PBEsol gives tetragonal Li2MgCdBi2 (P-4m2) a lowest optical-branch frequency at the BZ center (negative for an imaginary mode) of 35.52 1/cm. HSE06+D3 predicts that orthorhombic CClN (Pmmn) (at 3 gigapascals) has a maximum distance from N to its first-shell neighbors of 1.156 Å and a volume change of -21.17 %. HSE06 predicts that monoclinic MgV2Se4 (C2/m) has a calculated bandgap of 0.00 eV. r²SCAN predicts that orthorhombic SnBe3S3Se (Pmm2) has a formation energy from the elements of -0.77 eV/atom. r²SCAN+rVV10 gives hexagonal VTe2 (vanadium(IV) telluride) (P-6m2) (in the ferromagnetic phase) a magnetization M of 0.33 Bohr magnetons per atom. HSE06 predicts that CaZrSeO6 (P312) has a calculated bandgap of 3.94 eV. PBEsol predicts that B2 IrAl (Pm-3m) (at 4 gigapascals) has a volume of 13.2 Å3/atom. LDA predicts that rhombohedral CsBiSe2 (R3m) has a B_0 of 39 GPa. SCAN+rVV10 gives monoclinic SnMoSe4 (Cm) a D(E) averaged from about 0.2 eV below to about 0.2 eV above E_F of 0.421 states/eV per atom. r²SCAN gives Mn5Co (P-62m) (+3% shear strain between [0001] and [11-20]) an average distance from each atom to its closest neighbor of 2.388 Å, a minimum first-shell distance around Co of 2.389 Å and a maximum distance from Co to its first-shell neighbors of 2.462 Å. When unstrained MnO (manganosite, Fm-3m) is measured, the refractive index is 2.19 (at 589 nm). PBEsol gives hexagonal MnO (manganese monoxide) (P63mc) (in the unit cell of CdO) an optical reflectance for 589 nm light of 12.32 %, a n(589 nm) of 1.977, an absorption index k at 589 nm of 0.396, a n(193 nm) of 1.421 and an absorption index k at 193 nm of 1.747. PBEsol predicts that rhombohedral TiPt2Al4 (R-3m) ((11-20) in-plane biaxial strain of -1.5%) has a magnetization M of 0.09 Bohr magnetons per atom. MS-PBEl predicts that Hf3ZrIn2C2 (P-3m1) has a calculated bandgap of 0.00 eV. HSE06 predicts that Mo7Ru (Im-3m) (on the lattice of V7Ru) has a D(E) averaged from about 0.2 eV below to about 0.2 eV above E_F of 0.708 states/eV per atom, a Voigt–Reuss–Hill shear modulus of 202.2 GPa, a Young's modulus (Voigt–Reuss–Hill average) of 538.7 GPa, a stiffness matrix element C11 of 797.8 GPa, a stiffness matrix element C12 of 404.4 GPa and a stiffness matrix element C44 of 205.9 GPa. r²SCAN+D3(BJ) predicts that monoclinic C34H22S4 (C2/m) has an electron effective mass m* of 1.96 m₀. SCAN+rVV10 gives monoclinic HfPtS2Se2 (Cm) (remark: doubtful) an orientationally averaged effective hole mass (harmonic average) of 0.608 m₀. HSE06+D3 gives rhombohedral GeI3 (R-3) ((10-10) in-plane biaxial strain of -1.5%) a volume of 45.6 Å3/atom. r²SCAN gives Pt4Rh (I4/m) a formation energy from the elements of -0.01 eV/atom. rMS-RPBEl gives trigonal Pt3Zn2Sn (P-3m1) a D(E) averaged from about 0.2 eV below to about 0.2 eV above E_F of 0.401 states/eV per atom. rVV10 gives rhombohedral HfZrVS6 (R3) a unit-cell parameter a of 6.189 Å, a cell length c of 17.28 Å, a density of 4.460 g/cm³ and an average distance from each atom to its closest neighbor of 2.465 Å. LDA predicts that Cd2Pb (Fm-3m) has a D(E) averaged from about 0.2 eV below to about 0.2 eV above E_F of 0.314 states/eV per atom, a ⟨v_F⟩ of 10.03 10⁵ m/s, a stiffness matrix element C11 of 40.88 GPa, a stiffness matrix element C12 of 47.14 GPa and a stiffness matrix element C44 of -3.59 GPa. PET-MAD-S 1.6 (machine-learned potential) predicts that monoclinic Pb3Sn2HgTe6 (C2/m) has a B_0 of 39 GPa. revTPSS gives tetragonal Mg4S2SeTe (P-4m2) an orientationally averaged effective hole mass (harmonic average) of 0.666 m₀. SevenNet-l3i5 (machine-learned potential) gives hexagonal KAuBa2Sb2 (P-6m2) a volume of 37.0 Å3/atom.